Simulation summary

[optB88-vdW on rev-vdW-DF2 geometries] bare hexagonal La2O3(0001), ordered monolayer of the thiol C10H5F17S (R-SH → RS* + H*, R = 1H,1H,2H,2H-perfluorodecyl, H* on a surface anion), 2.49 molecules per nm², 1 per cell (remark: not checked against measurements; includes a rearrangement of the surface): monolayer formation energy per molecule from the uncoated substrate and the vapor (negative values favorable) = -2.21 eV
[r2SCAN-D4/SMD//B3LYP-D4 with 12 explicit outer waters] one-electron reduction of aqueous [Ce(H3SiO4)(H2O)7]³⁺ to [Ce(H3SiO4)(H2O)7]²⁺, ligand, in any protonation state: silicate (remark: the method's mean absolute error on like measurements is 0.30 V; Ce's f orbital was held fixed, which can move it by several kJ/mol): standard-state reduction potential referenced to SHE = 0.98 V
[LAK ΔSCF on r2SCAN geometries] amorphous Ga-Zn mixed oxide with a molar Ga-to-Zn ratio of 1:5, Zn atom (neighbours O at 1.90, 2.01 and 2.17 Å; H at 1.63 Å; nearest metal Zn at 2.62 Å; 1.63 Å from the defect) at an O vacancy holding two H (charge 0; as two H on metals; the missing O was bonded to 1 Ga and 3 Zn; nearest metals Ga at 1.6 Å, Zn at 2.1 Å, Zn at 2.2 Å, Zn at 3.0 Å and Zn at 3.5 Å) (remark: not checked against measurements; a learned potential made the glass; includes a lasting rearrangement of the glass): Zn 2p core-level shift (CLS) from the mean Zn binding energy in the pristine film = -0.12 eV
[PBEsol] Mo(110) (clean), band of the C-C stretch of CH bonded to two C and Mo (mixed with the bend of CH bonded to two C and two Mo; the highest in wavenumber of 3 such; 2 modes per cell) at the reacting site after the step aniline → NHPh* + H* (aniline dissociates at a bond to H), 1.1 nm² supercell (remark: not checked against measurements; the product may have lower forms): out-of-plane IR intensity per cell = 1.2 km/mol
[r2SCAN+rVV10] vacancy-compensated La-doped Pca2₁ HfO2, La on 6.25% of cation sites and vacancies on 1.56% of O sites, -1% biaxial strain relative to the polar phase's (001) plane, lowest-energy orientation for this phase, one Hf30La2O63 SQS cell (remark: not checked against measurements): ΔE relative to the polar Pca2_1 film = 0.0 meV per formula unit
[r2SCAN] O vacancy near the interface of HfO2/SiO2 on Si(001) (model 2), 2.6 Å into the amorphous SiO2 from interface 1, the upper (001) face of Si against SiO2, total charge 0, reaction: Si-Si + H2O → Si-OH + H-Si (remark: one path at one site in one model; may include a change elsewhere in the stack; only H's modes are counted, with one too many at the saddle; not checked against measurements): ZPE correction to E_a,fwd with ordinary hydrogen (protium) = -0.005 eV, forward-barrier shift from zero-point motion with deuterium = -0.004 eV, zero-point vibrational energy correction to the reverse activation barrier, ordinary hydrogen (¹H) = 0.055 eV, change in reverse barrier height due to zero-point energy, D case = 0.039 eV, reaction-energy shift from zero-point motion for ¹H = -0.060 eV, zero-point vibrational energy (ZPVE) correction to the energy of reaction, deuterium case = -0.043 eV
[r2SCAN+rVV10] ClF3/Ti(0001), clean surface, coverage 0.84 per nm², reacted: split into Cl (on Ti) and 3 × F (on Ti), 3 Cl-F bonds opened (remark: the slab's magnetism is unchecked; the slab's magnetism is probably much exaggerated): nonlocal correlation contribution to the adsorption energy (dispersion) = -0.33 eV
[HSE06 on r2SCAN geometries] InGaZnO4 with an amorphous structure, O atom (bonded to 1 Ga and 2 Zn; 3.73 Å from the defect) at an O vacancy with one H 2.3 Å away (charge -1; as H on metal; the missing O was bonded to 3 In and 1 Ga; the metals nearest to the vacant site are In at 1.9 Å, In at 1.9 Å, Ga at 2.1 Å, In at 2.6 Å and Ga at 3.6 Å) (remark: such values missed their lab check; a learned potential made the glass; it may ionize in a larger cell; metals trap two of the electrons, and in HSE06 such forms are almost never as stable as charge +1): ¹⁷O C_Q = 2.92 MHz
[r2SCAN+rVV10] TiN(111), with a full layer of NH in the places of the next N, band of the antisymmetric Ti-N stretch of NH bonded to three Ti (mixed with the antisymmetric Ti-N stretch of N bonded to Mo and three Ti; 13 modes per cell) at the reacting site after the step N-H* + MoO2Cl2 → N-MoO2Cl* + HCl, 0.9 nm² cell (remark: an idealized termination; the product may have lower forms): d_avg of the bonds involved in the stretching mode = 2.022 Å, axial component of the bond's Cartesian interatomic force constant = 4.1 eV/Å²
[DD-r2SCAN] zinc-blende GaP (F-43m), Sn on P's site, net spin 1 μB at charge 0 and 0 μB at charge -1: acceptor ionization energy (0/−) = 0.59 eV, (0/−) CTL below the CBM = 1.76 eV
[LDA] Nb-doped KTaO3 perovskite (1 Nb replacing Ta per 8 f.u.), zero applied stress (remark: not checked against measurements): relative energy ΔE referenced to 0.875 perovskite KTaO3 and 0.125 perovskite KNbO3 = 1.6 meV per formula unit
[LAK on r2SCAN geometries] amorphous In-Ga mixed oxide with a molar In-to-Ga ratio of 1:2, O atom (bonded to 1 In and 2 Ga at 1.84 to 2.22 Å), defect-free, melt-quenched sample 8 (remark: such values missed their lab check; a learned potential made the glass): ¹⁷O C_Q = 4.26 MHz